Calculated properties

At the r2SCAN ΔSCF on r2SCAN+rVV10 geometries level, a surface Zr atom (bonded to 6 O, and to O of the adsorbate; 1.5 Å below the adsorbate-free surface's top heavy atom) beside intact adsorbed BuPO3H2 on hydroxyl-covered monoclinic ZrO2(-111) with a bridging OH density of 4.5 × 10¹⁴ cm⁻² (coverage 0.75 per nm²) (remark: its lab check passed, but had no case like this; its calibration, in a metal, may not carry over; at best metastable, as a reacted form is lower; less sure for a transition metal in a compound) shows a Zr 3d5/2 binding energy (referenced to the vacuum level of the adsorbate-free surface, calibrated to one measured line) of 185.99 eV.